Simulation summary

r2SCAN+U gives UGaTlCl6 (P-31c, No. 163) a valence band effective density of states N_v at 300 K of 2.1e+19 cm⁻³, a VB1–VB2 splitting in the spin channel of the VBM of 0.02 eV and an energy spacing ΔE between the α- and β-spin valence-band tops of 0.59 eV.
r2SCAN+U predicts that CoSrF6 (R-3, No. 148) has a valence band effective density of states N_v at 300 K of 5.5e+20 cm⁻³, a VB1–VB2 splitting in the spin channel of the VBM of 0.04 eV and an energy spacing ΔE between the α- and β-spin valence-band tops of 0.41 eV.
r2SCAN+rVV10 gives C6H4CuN2O10 (C2/c, No. 15) a valence band effective density of states N_v at 300 K of 5.1e+20 cm⁻³, a VB1–VB2 splitting in the spin channel of the VBM of 0.02 eV and an energy spacing ΔE between the α- and β-spin valence-band tops of 0.57 eV.
r2SCAN+U predicts that V4O3F9 (P1, No. 1) has a valence band effective density of states N_v at 300 K of 4.4e+20 cm⁻³, a VB1–VB2 splitting in the spin channel of the VBM of 0.01 eV and an energy spacing ΔE between the α- and β-spin valence-band tops of 0.40 eV.
r2SCAN+U gives Ni2NaIO6 (R3, No. 146) a valence band effective density of states N_v at 300 K of 9.9e+20 cm⁻³, a VB1–VB2 splitting in the spin channel of the VBM of 0.00 eV and an energy spacing ΔE between the α- and β-spin valence-band tops of 0.16 eV.
r2SCAN+rVV10 gives GdLiRb2Cl6 (Fm-3m, No. 225) a valence band effective density of states N_v at 300 K of 5.4e+20 cm⁻³, a VB1–VB2 splitting in the spin channel of the VBM of 0.00 eV and an energy spacing ΔE between the α- and β-spin valence-band tops of 0.00 eV.
DFT (r2SCAN) predicts that RhLi2Rb3F9 (P-3m1, No. 164) has a valence band effective density of states N_v at 300 K of 1.5e+21 cm⁻³, a VB1–VB2 splitting in the spin channel of the VBM of 0.00 eV and an energy spacing ΔE between the α- and β-spin valence-band tops of 0.34 eV.
r2SCAN+rVV10 predicts that C7H5FeNO5 (P21/c, No. 14) has a valence band effective density of states N_v at 300 K of 7.6e+20 cm⁻³, a VB1–VB2 splitting in the spin channel of the VBM of 0.00 eV and an energy spacing ΔE between the α- and β-spin valence-band tops of 1.37 eV.
r2SCAN+rVV10 predicts that PuLiCsBr6 (P-31c, No. 163) has a valence band effective density of states N_v at 300 K of 1.5e+20 cm⁻³, a VB1–VB2 splitting in the spin channel of the VBM of 0.00 eV and an energy spacing ΔE between the α- and β-spin valence-band tops of 0.43 eV.
DFT (r2SCAN) gives PuAgSrS3 (Cmcm, No. 63) a valence band effective density of states N_v at 300 K of 1.7e+19 cm⁻³, a VB1–VB2 splitting in the spin channel of the VBM of 0.02 eV and an energy spacing ΔE between the α- and β-spin valence-band tops of 1.12 eV.
r2SCAN+U+rVV10 gives MnK5Cl8 (Cmmm, No. 65) a valence band effective density of states N_v at 300 K of 7.6e+20 cm⁻³, a VB1–VB2 splitting in the spin channel of the VBM of 0.56 eV and an energy spacing ΔE between the α- and β-spin valence-band tops of 0.61 eV.
r2SCAN+U gives CrPb2F7 (P21/c, No. 14) a valence band effective density of states N_v at 300 K of 1.4e+20 cm⁻³, a VB1–VB2 splitting in the spin channel of the VBM of 0.00 eV and an energy spacing ΔE between the α- and β-spin valence-band tops of 1.02 eV.
r2SCAN+U+rVV10 predicts that C10H18MnN4O10 (C2/m, No. 12) has a valence band effective density of states N_v at 300 K of 6.3e+20 cm⁻³, a VB1–VB2 splitting in the spin channel of the VBM of 0.29 eV and an energy spacing ΔE between the α- and β-spin valence-band tops of 1.42 eV.
r2SCAN+U gives Zn9Mn3(PO4)8 (P-1) a valence band effective density of states N_v at 300 K of 9.1e+20 cm⁻³, a VB1–VB2 splitting in the spin channel of the VBM of 0.00 eV and an energy spacing ΔE between the α- and β-spin valence-band tops of 0.02 eV.
r2SCAN+rVV10 gives K2CdPuS4 (P2/m) a valence band effective density of states N_v at 300 K of 5.3e+19 cm⁻³, a VB1–VB2 splitting in the spin channel of the VBM of 0.18 eV and an energy spacing ΔE between the α- and β-spin valence-band tops of 0.38 eV.
r2SCAN+U predicts that Mn3Na3GeO8 (C2/m, No. 12) has a valence band effective density of states N_v at 300 K of 3.4e+20 cm⁻³, a VB1–VB2 splitting in the spin channel of the VBM of 0.03 eV and an energy spacing ΔE between the α- and β-spin valence-band tops of 0.18 eV.
DFT (r2SCAN) gives RbOsNbO6 (Cm) a valence band effective density of states N_v at 300 K of 8e+19 cm⁻³, a VB1–VB2 splitting in the spin channel of the VBM of 0.11 eV and an energy spacing ΔE between the α- and β-spin valence-band tops of 0.06 eV.
r2SCAN+rVV10 gives Zr3TeI7 (P3m1, No. 156) a valence band effective density of states N_v at 300 K of 4.1e+20 cm⁻³, a VB1–VB2 splitting in the spin channel of the VBM of 0.00 eV and an energy spacing ΔE between the α- and β-spin valence-band tops of 1.13 eV.
r2SCAN+U gives RePaMnO6 (P-31c, No. 163) a valence band effective density of states N_v at 300 K of 3.5e+20 cm⁻³, a VB1–VB2 splitting in the spin channel of the VBM of 0.00 eV and an energy spacing ΔE between the α- and β-spin valence-band tops of 1.13 eV.
r2SCAN+U gives Ti5Mn3Y3Ca5O24 (P1, No. 1) a valence band effective density of states N_v at 300 K of 1e+20 cm⁻³, a VB1–VB2 splitting in the spin channel of the VBM of 0.01 eV and an energy spacing ΔE between the α- and β-spin valence-band tops of 1.91 eV.
r2SCAN+U gives PuMnBa2O6 (Fm-3m, No. 225) a valence band effective density of states N_v at 300 K of 7.9e+19 cm⁻³, a VB1–VB2 splitting in the spin channel of the VBM of 0.18 eV and an energy spacing ΔE between the α- and β-spin valence-band tops of 1.67 eV.
DFT (r2SCAN) predicts that K2CuMnS4 (Fddd) has a valence band effective density of states N_v at 300 K of 1.3e+20 cm⁻³, a VB1–VB2 splitting in the spin channel of the VBM of 0.00 eV and an energy spacing ΔE between the α- and β-spin valence-band tops of 0.18 eV.
r2SCAN+U predicts that ZrCrCa2O6 (P21/c, No. 14) has a valence band effective density of states N_v at 300 K of 5.8e+20 cm⁻³, a VB1–VB2 splitting in the spin channel of the VBM of 0.00 eV and an energy spacing ΔE between the α- and β-spin valence-band tops of 0.81 eV.
r2SCAN+U gives MoNa3F7 (Cm, No. 8) a valence band effective density of states N_v at 300 K of 2e+21 cm⁻³, a VB1–VB2 splitting in the spin channel of the VBM of 0.00 eV and an energy spacing ΔE between the α- and β-spin valence-band tops of 2.13 eV.